| Compound | Space group | Functional | Result |
|---|---|---|---|
| In5As4Sb | R3m | PET-MAD-S 1.6 (machine-learned potential) | c44 20.31 GPa; Poisson's ratio (Voigt–Reuss–Hill average) 0.308; HV (empirical estimate) 3.469 GPa; longitudinal wave speed cL in a polycrystal 3.855 km/s; shear sound speed (polycrystalline) 2.029 km/s; Debye temperature derived from elastic moduli 218.3 K |
| Y3RhZn2 | P4/mmm | MACE-MPA-0 (machine-learned potential) | c44 33.28 GPa; Poisson's ratio (Voigt–Reuss–Hill average) 0.297; longitudinal wave speed cL in a polycrystal 4.220 km/s; shear sound speed (polycrystalline) 2.269 km/s; Debye temperature derived from elastic moduli 269.3 K |
| HfV2WO10 | P4 | PET-OMat-S (machine-learned potential) | c44 33.38 GPa; Poisson's ratio (Voigt–Reuss–Hill average) 0.291; longitudinal wave speed cL in a polycrystal 5.596 km/s; shear sound speed (polycrystalline) 3.038 km/s; Debye temperature derived from elastic moduli 418.9 K |
| Sr2RuAgN | P4/mmm | PET-OMAD-S (machine-learned potential) | c44 22.77 GPa; Poisson's ratio (Voigt–Reuss–Hill average) 0.274; longitudinal wave speed cL in a polycrystal 4.383 km/s; shear sound speed (polycrystalline) 2.446 km/s; Debye temperature derived from elastic moduli 291.3 K |
| Ge9Sn5 | R3m | PET-OMAD-S (machine-learned potential) | c44 22.00 GPa; Poisson's ratio (Voigt–Reuss–Hill average) 0.291; HV (empirical estimate) 3.822 GPa; longitudinal wave speed cL in a polycrystal 3.949 km/s; shear sound speed (polycrystalline) 2.145 km/s; Debye temperature derived from elastic moduli 237.8 K |
| Cs5CuO2Te | P4/mmm | MACE-MPA-0 (machine-learned potential) | c44 5.91 GPa; Poisson's ratio (Voigt–Reuss–Hill average) 0.319; longitudinal wave speed cL in a polycrystal 2.709 km/s; shear sound speed (polycrystalline) 1.396 km/s; Debye temperature derived from elastic moduli 137.5 K |
| CaMgSi | P4/nmm | PET-OMAD-S (machine-learned potential) | c44 37.28 GPa; Poisson's ratio (Voigt–Reuss–Hill average) 0.192; longitudinal wave speed cL in a polycrystal 6.626 km/s; shear sound speed (polycrystalline) 4.093 km/s; Debye temperature derived from elastic moduli 474.6 K |
| Mg2YFe2 | I4/mmm | SevenNet-0 (machine-learned potential) | c44 3.88 GPa; Poisson's ratio (Voigt–Reuss–Hill average) 0.432 |
| CsKLiBi | R3m | PET-OMat-S (machine-learned potential) | c44 2.67 GPa; Poisson's ratio (Voigt–Reuss–Hill average) 0.222; longitudinal wave speed cL in a polycrystal 1.922 km/s; shear sound speed (polycrystalline) 1.148 km/s; Debye temperature derived from elastic moduli 105.8 K |
| SrZrO2Se | P4mm | PET-OMAD-S (machine-learned potential) | c44 17.24 GPa; Poisson's ratio (Voigt–Reuss–Hill average) 0.338; longitudinal wave speed cL in a polycrystal 5.147 km/s; shear sound speed (polycrystalline) 2.548 km/s; Debye temperature derived from elastic moduli 319.2 K |
| Nb2CSb | R-3m | PET-OMat-S (machine-learned potential) | c44 39.89 GPa; Poisson's ratio (Voigt–Reuss–Hill average) 0.351; longitudinal wave speed cL in a polycrystal 5.263 km/s; shear sound speed (polycrystalline) 2.523 km/s; Debye temperature derived from elastic moduli 333.4 K |
| Cu2Ag2SnSb | P4mm | MACE-MPA-0 (machine-learned potential) | c44 20.41 GPa; Poisson's ratio (Voigt–Reuss–Hill average) 0.376; longitudinal wave speed cL in a polycrystal 3.434 km/s; shear sound speed (polycrystalline) 1.532 km/s; Debye temperature derived from elastic moduli 193.9 K |
| Hf4ZnGa | I422 | PET-MAD-S 1.6 (machine-learned potential) | c44 81.83 GPa; Poisson's ratio (Voigt–Reuss–Hill average) 0.267; longitudinal wave speed cL in a polycrystal 3.883 km/s; shear sound speed (polycrystalline) 2.191 km/s; Debye temperature derived from elastic moduli 269.9 K |
| Hg2Zn3Se5 | R3m | PBEsol | c44 18.36 GPa; Poisson's ratio (Voigt–Reuss–Hill average) 0.341; longitudinal wave speed cL in a polycrystal 3.582 km/s; shear sound speed (polycrystalline) 1.761 km/s; Debye temperature derived from elastic moduli 201.8 K |
| TiZrIn | P6_3/mmc | PET-OMat-S (machine-learned potential) | c44 51.00 GPa; Poisson's ratio (Voigt–Reuss–Hill average) 0.282; longitudinal wave speed cL in a polycrystal 4.873 km/s; shear sound speed (polycrystalline) 2.686 km/s; Debye temperature derived from elastic moduli 325.3 K |
| TiNbGeC | P-6m2 | PET-OMat-S (machine-learned potential) | c44 131.9 GPa; Poisson's ratio (Voigt–Reuss–Hill average) 0.247; longitudinal wave speed cL in a polycrystal 6.842 km/s; shear sound speed (polycrystalline) 3.966 km/s; Debye temperature derived from elastic moduli 544.2 K |
| MoRh6Ga | P4/mmm | PET-OMAD-S (machine-learned potential) | c44 176.8 GPa; Poisson's ratio (Voigt–Reuss–Hill average) 0.274; longitudinal wave speed cL in a polycrystal 6.003 km/s; shear sound speed (polycrystalline) 3.348 km/s; Debye temperature derived from elastic moduli 464.4 K |
| Ta2Ti4C3 | P3m1 | SevenNet-0 (machine-learned potential) | c44 43.48 GPa; Poisson's ratio (Voigt–Reuss–Hill average) 0.312; longitudinal wave speed cL in a polycrystal 5.646 km/s; shear sound speed (polycrystalline) 2.952 km/s; Debye temperature derived from elastic moduli 413.8 K |
| Ca3BeN2O | P4/mmm | PET-OMAD-S (machine-learned potential) | c44 26.46 GPa; Poisson's ratio (Voigt–Reuss–Hill average) 0.282; longitudinal wave speed cL in a polycrystal 7.360 km/s; shear sound speed (polycrystalline) 4.056 km/s; Debye temperature derived from elastic moduli 558.8 K |
| HgZn2S3 | P63mc | Stillinger-Weber (force field) | c44 21.69 GPa; Poisson's ratio (Voigt–Reuss–Hill average) 0.358; longitudinal wave speed cL in a polycrystal 4.700 km/s; shear sound speed (polycrystalline) 2.211 km/s; Debye temperature derived from elastic moduli 266.6 K |
| GdZnAsO | R-3m | SevenNet-0 (machine-learned potential) | c44 20.24 GPa; Poisson's ratio (Voigt–Reuss–Hill average) 0.342; longitudinal wave speed cL in a polycrystal 4.047 km/s; shear sound speed (polycrystalline) 1.984 km/s; Debye temperature derived from elastic moduli 252.2 K |
| PtNiCu6 | P4/mmm | EAM (force field) | c44 90.59 GPa; Poisson's ratio (Voigt–Reuss–Hill average) 0.322; longitudinal wave speed cL in a polycrystal 4.470 km/s; shear sound speed (polycrystalline) 2.291 km/s; Debye temperature derived from elastic moduli 337.2 K |
| LiTaRuPb | F-43m | PBEsol | c44 78.45 GPa; Poisson's ratio (Voigt–Reuss–Hill average) 0.329; longitudinal wave speed cL in a polycrystal 4.357 km/s; shear sound speed (polycrystalline) 2.197 km/s; Debye temperature derived from elastic moduli 291.5 K |
| NaCuGaBO4 | I-4 | MACE-MPA-0 (machine-learned potential) | c44 79.04 GPa; Poisson's ratio (Voigt–Reuss–Hill average) 0.302; longitudinal wave speed cL in a polycrystal 6.372 km/s; shear sound speed (polycrystalline) 3.396 km/s; Debye temperature derived from elastic moduli 516.5 K |